Simulation summary

We ran r²SCAN+rVV10 on NpS2Cl2 (C2/m) and found that its total magnetic moment per atom is 0.0 μB per atom.